DFT results

SCAN predicts that S3 Sn2 Te3 Zr1 (P3m1) has a near-Fermi-level density of states (DOS, window half-width ≈ 0.2 eV) of 0.224 states/eV per atom. SevenNet-0 (machine-learned potential) gives Eu1 S4 Ta1 (C2/c) (remark: without LO-TO splitting) a highest optical phonon frequency at Γ of 432 1/cm. DFT-PBEsol predicts that Hg1 Pb5 S1 Se5 (R3) has a formation energy from the elements of -0.36 eV per atom. DFT-PBEsol predicts that Br1 I3 K2 (C2/m) has a computed lowest direct band-gap energy E_dir of 1.901 eV. r²SCAN+D3(BJ) gives SbS (P-3m1) (-1% biaxial strain in the (0001) plane) a volume per atom of 25.5 A^3/atom. DFT-PBEsol gives Li10 O9 Zn4 (P4_2/nmc) (+1.5% equibiaxial strain in (001)) a computed bandgap of 2.32 eV. DFT-PBEsol gives HfMnCrO6 (P312) a near-Fermi-level density of states (DOS, window half-width ≈ 0.2 eV) of 0.482 states/eV per atom, a near-EF spin polarization of 100 % and a maximum atom-resolved spin moment of 2.683 μ_B. SCAN+rVV10 gives C12H16Cl2AuN4O8 (P-1) a volume per atom of 9.5 A^3/atom. DFT-PBEsol predicts that H1 K1 Na1 P1 (P3m1) (+3% strain along the [11-20] axis, no transverse cell relaxation) has a directional harmonic mean hole mass ⟨1/mh*⟩⁻¹ of 1.133 m0, a strain-induced change in total energy of 2.242 meV per atom and a σ_uniaxial (tensile > 0) of 1.310 GPa. hybrid DFT (HSE06) predicts that Cs1 P1 Rb1 Sb1 Zn2 (P-3m1) has a computed lowest direct band-gap energy E_dir of 0.434 eV. DFT-PBEsol gives Co3 Fe1 Mn1 Ni2 Pd1 (C2/c) a volume per atom of 11.3 A^3/atom. DFT-PBEsol gives In4GaN5 (I-4) (remark: doubtful: two programs disagree under PBEsol) a formation energy from the elements of -0.09 eV per atom.